At the rev-vdW-DF2 level, the (100) surface of Ru2CoAl3 (space group Cmmm) (8.3 Å film) (remark: doubtful: it includes the strain energy of another functional's geometry) shows a surface energy of 2.53 J/m².

According to LDA, the (11-20) surface of BeZn3S3Se (space group R3m) (9.4 Å film) (remark: doubtful: it includes the strain energy of another functional's geometry) has a surface energy of 0.63 J/m².